First-principles data

- RbScH4 in I-4m2, No. 119: DFT-PBEsol electron band mass 0.78 m_e